Calculated properties

Crystal & System & Theory & Remark & Length of the new N-H bond in the product [Å] \\
\hline
amorphous Si3N4 with 4.3 NH2 and 4.3 NH per nm² & etch step (*N)SiF3 + HF(g) + NH3(g) → *NH + NH3(g) + SiF4(g) (HF breaking the last Si-N back bond, with NH3 as the proton's relay; once the site has reacted with 2 HF; the site also has a dative bond to *NH2), at the Si that starts bonded to F at 1.61, F at 1.61, F at 1.63, N at 1.73 and N at 2.15 Å, whose 1.73 Å bond breaks, 1.16 nm² cell & r²SCAN+rVV10 & its edge-sharing tetrahedra may be unusually reactive; one patch of a glass that a learned potential made; one site of one small amorphous model; the surface is metastable, as it has a lower form & 1.02 \\